DFT results

CsZn2BO3Cl2 in R32, no. 155 by TASK → effective mass of electrons 0.59 m_0
CsKAgAs in Ama2, orthorhombic by PBEsol → effective mass of electrons 0.27 m_0
Mg$_2$SnGeN$_4$ in I$\bar{4}$, tetragonal by LDA → effective mass of electrons 0.21 m_0
Na$_2$MgI$_4$ in I4/mmm, tetragonal by LAK → effective mass of electrons 0.48 m_0
CaTl$_2$I$_4$ in C2/m, monoclinic by LDA → effective mass of electrons 0.44 m_0
Na$_2$CdZrO$_4$ in I$\bar{4}$, tetragonal by optB86b-vdW → effective mass of electrons 0.56 m_0
NaBaCaAgBr$_6$ in R3, rhombohedral by r2SCAN → effective mass of electrons 0.40 m_0
K2Na2Mg3ZnP4 in Fmm2 by r2SCAN → effective mass of electrons 0.22 m_0
RbBaHgBi in F$\bar{4}$3m, cubic by r2SCAN → effective mass of electrons 0.19 m_0
BaSrCdB$_2$O$_6$ in Cm, monoclinic by BLYP → effective mass of electrons 0.48 m_0
Ca$_2$BiI in R$\bar{3}$m, rhombohedral by vdW-DF-cx → effective mass of electrons 0.40 m_0
CaInAlCl$_4$F$_2$ in C2, monoclinic by r2SCAN (remark: doubtful) → effective mass of electrons 1.45 m_0
CsHSe in P2$_1$/m, monoclinic by EV93 → effective mass of electrons 0.44 m_0
AlPSe3 in C2/m by rVV10 → effective mass of electrons 0.33 m_0
ZnHfN$_2$ in R$\bar{3}$m, rhombohedral by r2SCAN → effective mass of electrons 0.56 m_0
Cd3ZnSe2Te2 in Amm2 by LDA (remark: doubtful: the gap is so narrow that the bands may be inverted) → effective mass of electrons 0.03 m_0
Pb$_2$SnS$_2$Te in P$\bar{3}$m1, trigonal by r2SCAN (remark: doubtful) → effective mass of electrons 0.14 m_0
Rb4ZnP2 in R-3m by HSE06 → effective mass of electrons 0.28 m_0
PtSn2S3Se3 in P3m1 by LDA (remark: doubtful: the gap is so narrow that the bands may be inverted) → effective mass of electrons 0.37 m_0
NaKO in R3m, rhombohedral by PBEsol → effective mass of electrons 0.35 m_0
Mg$_2$Pb$_3$S$_5$ in R$\bar{3}$m, rhombohedral by r2SCAN → effective mass of electrons 0.37 m_0
CaSiPAs in I2$_1$2$_1$2$_1$, orthorhombic by r2SCAN (remark: doubtful) → effective mass of electrons 0.49 m_0
Ca4TaNbN6 in C2 by PBEsol → effective mass of electrons 0.32 m_0
Zn$_4$SiGeO$_8$ in F$\bar{4}$3m, cubic by PBEsol+U → effective mass of electrons 0.27 m_0
Sc$_3$InGaN$_5$ in Imm2, orthorhombic by r2SCAN (remark: doubtful) → effective mass of electrons 0.84 m_0
Cs$_2$K$_3$LiF$_6$ in C2, monoclinic by r2SCAN → effective mass of electrons 0.59 m_0
ordered Sc$_{0.5}$In$_{0.5}$N in Cm, monoclinic by mBJ → effective mass of electrons 0.35 m_0
Sb$_4$SSe$_3$Te$_2$ in R3m, rhombohedral by PBEsol+D3(BJ) → effective mass of electrons 0.20 m_0
Rb$_2$BaSrI$_6$ in R3, rhombohedral by r²SCAN+D4 → effective mass of electrons 0.36 m_0
CaMg$_3$Te$_4$ in Pm$\bar{3}$m, cubic by TM → effective mass of electrons 0.22 m_0
KNa$_2$CaH$_5$ in Immm, orthorhombic by PBEsol → effective mass of electrons 0.64 m_0
LaAgCdAs$_2$ in P3m1, trigonal by r2SCAN → effective mass of electrons 0.16 m_0